Computed values

Compound, Space group, Method, Remark, Result, lab value
cubic AcN3Os, Pm-3m, linear response in PBEsol, -, λ 0.64, -
trigonal SeTe, P3221, r2SCAN+D4, without LO-TO splitting, top zone-centre optical mode 186 cm-1, -
alpha-SeSn, Pnma, rev-vdW-DF2, -, magnetization M 0.00 Bohr magnetons per atom, -
trigonal Br2CaGa2Se2, P3m1, r²SCAN, -, high-frequency dielectric constant ε∞ (r2SCAN) 5.10, -
monoclinic As2Nb, C2/m, r²SCAN, -, volumetric mass density 7.38 g/cc; energy relative to competing phases -80 meV per atom; cohesive energy Ec 4.67 eV atom⁻¹; DOS at the Fermi level 0.07 per eV per atom, density 7.41 g/cm³ (monoclinic)
Cs2AuCdSb, P63/mmc, r²SCAN, -, volumetric mass density 5.37 g/cc; energy relative to competing phases 79 meV per atom; cohesive energy Ec 2.12 eV atom⁻¹, -
monoclinic Rb5Sb4, C2/m, r2SCAN+rVV10, -, volumetric mass density 3.91 g/cc; energy relative to competing phases -4 meV per atom; cohesive energy Ec 2.27 eV atom⁻¹; DOS at the Fermi level 0.24 per eV per atom, -
cubic GdH6NaNi, F-43m, r²SCAN, -, cell volume per atom 9.0 Å³/atom, -
orthorhombic KPSr, Pnma, HSE, -, calculated minimum vertical gap between the valence and conduction bands 2.28 eV, -
monoclinic H3I2IrLu2, Cm, r2SCAN+D3, -, magnetization M 0.00 Bohr magnetons per atom, -
orthorhombic BiISe, Pnma, r²SCAN, -, high-frequency dielectric constant ε∞ 10.37, -
trigonal CaCuITe, P-3m1, HSE06+D3, -, ΔHf -1.18 eV atom⁻¹, -